Relaxed structures from a DFT study of the reaction H* + H* → H2(g) (recombinative desorption) at two bonded surface atoms (In-H and As-H) on otherwise clean GaAs(110)

They can include metastable forms and reference structures, such as a clean host or a free molecule. Learned potentials proposed many of the starting structures, and made any amorphous part.

A slab (As30Ga29H14In), relaxed in r2SCAN+rVV10 with the first 24 atoms held:
74
Lattice="11.9806 0 0 0 11.2954 0 0 0 25" pbc="T T F"
H 0 0.529 6.033
H 3.994 0.529 6.033
H 7.987 0.529 6.033
H 1.997 3.73 6
H 5.99 3.73 6
H 9.984 3.73 6
H 0 6.176 6.033
H 3.994 6.176 6.033
H 7.987 6.176 6.033
H 1.997 9.378 6
H 5.99 9.378 6
H 9.984 9.378 6
As 0 1.412 7.282
As 3.994 1.412 7.282
As 7.987 1.412 7.282
Ga 1.997 2.824 7.282
Ga 5.99 2.824 7.282
Ga 9.984 2.824 7.282
As 0 7.06 7.282
As 3.994 7.06 7.282
As 7.987 7.06 7.282
Ga 1.997 8.472 7.282
Ga 5.99 8.472 7.282
Ga 9.984 8.472 7.282
Ga 4.004 5.572 9.242
Ga 7.983 5.569 9.238
Ga 11.976 5.568 9.237
Ga -0.001 11.221 9.241
Ga 3.994 11.216 9.232
Ga 7.985 11.226 9.249
As 1.999 4.166 9.287
As 5.992 4.151 9.303
As 9.982 4.156 9.296
As 1.995 9.807 9.293
As 5.992 9.807 9.295
As 9.983 9.815 9.286
As 3.999 1.332 11.239
Ga 1.989 2.737 11.247
Ga 9.987 8.394 11.25
As 7.986 1.318 11.278
As 11.977 1.316 11.268
Ga 9.979 2.74 11.273
Ga 6.003 2.751 11.299
As 3.995 6.963 11.268
As 7.999 6.967 11.255
As 11.969 6.957 11.258
Ga 1.99 8.368 11.251
Ga 5.999 8.381 11.264
As 1.994 4.202 13.224
As 1.988 9.801 13.247
As 9.97 9.823 13.242
Ga 3.998 11.179 13.216
As 5.998 4.146 13.286
As 9.965 4.149 13.285
Ga 4.039 5.592 13.333
Ga 7.961 5.593 13.31
Ga 11.954 5.59 13.322
As 6.016 9.817 13.265
Ga 11.975 11.226 13.32
Ga 7.99 11.286 13.367
Ga 1.826 2.406 14.789
Ga 1.999 7.964 14.811
Ga 5.994 7.975 14.827
Ga 9.982 7.991 14.805
Ga 9.983 2.307 14.864
As 3.972 1.374 15.174
As 11.968 1.111 15.512
As 3.993 6.793 15.495
As 7.995 6.792 15.477
As 11.974 6.794 15.478
As 8.112 1.016 15.578
In 6.238 2.828 15.567
H 3.651 0.381 16.268
H 5.98 3.818 16.954
